1. wurtzite aluminium nitride [P63mc, no. 186], germanium-hydrogen pair (Ge_Al–H_i), charge -1, spin 1/2, about Cs symmetry, nucleus: N with 3 Al at 1.85 to 1.87 Å and 1 Ge at 2.10 Å, 2.1 Å from the atom with the most spin: r2SCAN on HSE06 geometries (remark: this charge is never the stable one; in a test radical the isotropic part was over 25% off the all-electron value) a_iso(¹⁴N) 62.4 MHz, axial part b of the ¹⁴N hyperfine interaction (A∥ = a_iso + 2b) 6.23 MHz
2. boron nitride [F-43m, no. 216], sulfur-hydrogen pair (S_N–H_i), charge +1, spin 1/2, about Cs symmetry, nucleus: N with 1 H at 1.03 Å and 3 B at 1.53 to 1.54 Å, 2.37 Å from the atom with the most spin: HSE06 (remark: this charge is never the stable one) a_iso(¹⁴N) 52.4 MHz, axial part b of the ¹⁴N hyperfine interaction (A∥ = a_iso + 2b) 10.8 MHz, quadrupolar coupling constant C_Q for nitrogen-14 0.30 MHz, asymmetry parameter η 0.22, net unpaired spin inside the atomic Voronoi polyhedron 0.159 electrons, s-projected spin magnetization within the atom's PAW sphere 0.018 electrons
3. hexagonal gallium mononitride, iron-nitrogen pair (Fe_Ga–N_i), charge +1, spin 5/2, about C1 symmetry, nucleus: N with 1 N at 1.25 Å, 2 Ga at 2.01 to 2.09 Å and 1 Fe at 2.03 Å, part of the defect, 2.03 Å from the atom with the most spin: PBEsol on HSE06 geometries (remark: a state with opposed spins is lower; not HSE06's ground state) a_iso(¹⁴N) 2.58 MHz, axial part b of the ¹⁴N hyperfine interaction (A∥ = a_iso + 2b) 2.85 MHz, quadrupolar coupling constant C_Q for nitrogen-14 -0.72 MHz, net unpaired spin inside the atomic Voronoi polyhedron 0.239 electrons